First-principles data

When perovskite SrZrO3 with 2 Gd for Sr and 1 Sr vacancy in 8 formula units (lowest arrangement found, stress-free, space group Pm, pseudocubic axes a ≤ b ≤ c) is calculated with PBEsol on r2SCAN+rVV10 geometries (remark: not checked against measurements), the mean Born effective charge of Sr along a is 2.43 e, the mean Born effective charge of Sr along b is 2.46 e, the mean Born effective charge of Sr along c is 2.55 e, the mean Born effective charge of Gd along a is 3.95 e, the mean Born effective charge of Gd along b is 3.63 e and the mean Born effective charge of Gd along c is 3.74 e.